Computed values

| crystal | symmetry | case | method | result |
|---|---|---|---|---|
| Al3Nb3N8 | Pm | on the lattice of Al3V3N8 | PBEsol | nearest-neighbor distance averaged over all atoms 1.860 Å; average distance from the Nb site to its 4 nearest neighbors 1.920 Å |
| Zn3Se2Te | P-3m1 | - | PET-OMat-S (machine-learned potential) | wavenumber of the lowest-lying optical phonon at the Brillouin zone centre (negative if imaginary) -50.60 cm-1 |
| ZrNb4C2N3 | R3m | ε_biax = -1.6% in the (0001) plane | PBEsol | lattice parameter a 3.093 Å; c 39.16 Å; theoretical density 8.124 g cm⁻³; nearest-neighbor distance averaged over all atoms 2.189 Å; distance from niobium to the closest atom in its first coordination shell 2.164 Å; distance from niobium to the furthest atom in its first coordination sphere 2.238 Å |
| Pt3Ag2Cu7 | P-4m2 | - | EAM (force field) | Voigt–Reuss–Hill shear modulus 39.93 GPa; E_VRH 109.1 GPa; stiffness matrix element C11 154.2 GPa; stiffness matrix element C12 123.5 GPa; stiffness matrix element C13 123.1 GPa; stiffness matrix element C33 174.8 GPa |